First-principles data

Crystal; Symmetry; Case; Method; Result
MgZnMnF6; P-31c, No. 163; (10-12) surface, terminated by 2 F over 2 F and MgZn; r2SCAN+U; perpendicular relaxation of the outermost fluorine atoms away from the slab's central plane -0.04 angstrom
Cd4OS3; Pmn21, No. 31; (110) surface, terminated by S over Cd and S; r²SCAN; perpendicular relaxation of the outermost sulfur atoms away from the slab's central plane 0.09 angstrom
CaGaO(BO3); Ccc2, No. 37; (010) surface, terminated by O over Ca; r²SCAN; perpendicular relaxation of the outermost oxygen atoms away from the slab's central plane -0.13 angstrom
ordered Mg0.5Zn0.5Se; I-42d, No. 122; (101) surface, terminated by a half-occupied layer of Se over Zn; r2SCAN+rVV10; perpendicular relaxation of the outermost selenium atoms away from the slab's central plane 0.10 angstrom
AgMnS2; C2/m, No. 12; (10-1) surface, terminated by S over AgMn; r²SCAN; perpendicular relaxation of the outermost sulfur atoms away from the slab's central plane -0.30 angstrom
melilite-type Pr2Be2GeO7; -; (201) surface, terminated by a half-occupied layer of O over a half-occupied layer of O and O; r²SCAN; perpendicular relaxation of the outermost oxygen atoms away from the slab's central plane -0.31 angstrom
PrY3S6; P21/m; (30-1) surface, ending in S over 2 S; r²SCAN; perpendicular relaxation of the outermost sulfur atoms away from the slab's central plane -0.14 angstrom
orthorhombic FeB4; -; (100) surface, terminated by a half-occupied layer of B over B; r²SCAN; perpendicular relaxation of the outermost boron atoms away from the slab's central plane -0.19 angstrom
Tb2Ni2Sn; P4/mbm, No. 127; (201) surface, terminated by Ni over Tb; r²SCAN; perpendicular relaxation of the outermost nickel atoms away from the slab's central plane -0.28 angstrom
GdOCl; P4/nmm; (001) surface, ending in Cl over Gd; r²SCAN; perpendicular relaxation of the outermost chlorine atoms away from the slab's central plane 0.09 angstrom
YbRh; Pm-3m, No. 221; (111) surface, terminated by a half-occupied layer of Rh over Yb; r²SCAN; perpendicular relaxation of the outermost rhodium atoms away from the slab's central plane -0.50 angstrom
sillenite Bi12TiO20; -; (310) surface, terminated by Bi (out of Bi2O3) over a half-occupied layer of O, 3 O, a half-occupied layer of O, O, BiO3 (out of Bi2O3) and Bi2O; r²SCAN; perpendicular relaxation of the outermost bismuth atoms away from the slab's central plane -0.12 angstrom
Mg4VN4; P-1, No. 2; (010) surface, terminated by Mg over Mg and 2 N; r²SCAN; perpendicular relaxation of the outermost magnesium atoms away from the slab's central plane 0.00 angstrom
BaAu2GeSe4; I222; (001) surface, ending in AuSe2 over BaGe; r2SCAN+rVV10; "perpendicular relaxation of the outermost selenium atoms away from the slab's central plane 0.08 angstrom; perpendicular relaxation of the outermost gold atoms away from the slab's central plane 0.03 angstrom"
Mg5In6Sn; Immm; (001) surface, ending in MgIn2 over Mg; r²SCAN; "perpendicular relaxation of the outermost indium atoms away from the slab's central plane 0.10 angstrom; perpendicular relaxation of the outermost magnesium atoms away from the slab's central plane -0.09 angstrom"
Sr2P6O17; P21, No. 4; (001) surface, terminated by O over PO3 (out of PO4), a half-occupied layer of P, O (out of PO4) and Sr; r²SCAN; perpendicular relaxation of the outermost oxygen atoms away from the slab's central plane 0.16 angstrom
NiBi; Cmcm, No. 63; (001) surface, terminated by NiBi over NiBi; r²SCAN; "perpendicular relaxation of the outermost nickel atoms away from the slab's central plane -0.29 angstrom; perpendicular relaxation of the outermost bismuth atoms away from the slab's central plane 0.04 angstrom"
orthorhombic perovskite TbRhO3; -; (100) surface, terminated by 2 O over Tb; r²SCAN; perpendicular relaxation of the outermost oxygen atoms away from the slab's central plane -0.12 angstrom
K2TeOF4; Cmcm, No. 63; (001) surface, terminated by 2 F over K2TeO; r²SCAN; perpendicular relaxation of the outermost fluorine atoms away from the slab's central plane -0.49 angstrom
Ba4Cu2O7; P21/c, No. 14; (001) surface, terminated by O over Ba, O and Cu; r²SCAN; perpendicular relaxation of the outermost oxygen atoms away from the slab's central plane -0.29 angstrom
MgHg2; I4/mmm, No. 139; (110) surface, terminated by MgHg2 over MgHg2; r²SCAN; "perpendicular relaxation of the outermost mercury atoms away from the slab's central plane 0.08 angstrom; perpendicular relaxation of the outermost magnesium atoms away from the slab's central plane -0.14 angstrom"
Y3Se4; C2/m; (201) surface, ending in Se over Y; r2SCAN+rVV10; perpendicular relaxation of the outermost selenium atoms away from the slab's central plane -0.03 angstrom
SrZrSi2O7; P21/c, No. 14; (010) surface, terminated by SrZr over O; r²SCAN; "perpendicular relaxation of the outermost strontium atoms away from the slab's central plane -0.30 angstrom; perpendicular relaxation of the outermost zirconium atoms away from the slab's central plane -0.48 angstrom"
Ba3Zn2As4; C2/m, No. 12; (001) surface, terminated by Ba over As; r2SCAN+rVV10; perpendicular relaxation of the outermost barium atoms away from the slab's central plane -0.23 angstrom
CuInGa4Se8; P-42m, No. 111; (103) surface, terminated by Se over Se and Ga; r2SCAN+rVV10; perpendicular relaxation of the outermost selenium atoms away from the slab's central plane 0.08 angstrom
BeGeAsP; I212121, No. 24; (011) surface, terminated by a half-occupied layer of As over Ge; r²SCAN; perpendicular relaxation of the outermost arsenic atoms away from the slab's central plane -0.19 angstrom
Er2Mg2Ru; I4/mmm, No. 139; (103) surface, terminated by Mg over Er; r²SCAN; perpendicular relaxation of the outermost magnesium atoms away from the slab's central plane -0.05 angstrom
MnGa3; P42/mnm, No. 136; (001) surface, terminated by a half-occupied layer of Ga over a half-occupied layer of Ga and MnGa; r²SCAN; perpendicular relaxation of the outermost gallium atoms away from the slab's central plane -0.88 angstrom
β-HgS; F-43m; (110) surface, ending in half a plane of HgS over HgS; r2SCAN+rVV10; "perpendicular relaxation of the outermost mercury atoms away from the slab's central plane -0.62 angstrom; perpendicular relaxation of the outermost sulfur atoms away from the slab's central plane 0.11 angstrom"
TiNiGe; Pnma, No. 62; (100) surface, terminated by Ti over Ni; r²SCAN; perpendicular relaxation of the outermost titanium atoms away from the slab's central plane -0.32 angstrom
CsCl-type RuGa; -; (111) surface, terminated by a half-occupied layer of Ru over Ga; r²SCAN; perpendicular relaxation of the outermost ruthenium atoms away from the slab's central plane -0.48 angstrom
SrAg; Pnma, No. 62; (001) surface, terminated by a half-occupied layer of SrAg over SrAg; r²SCAN; "perpendicular relaxation of the outermost strontium atoms away from the slab's central plane -0.07 angstrom; perpendicular relaxation of the outermost silver atoms away from the slab's central plane -0.31 angstrom"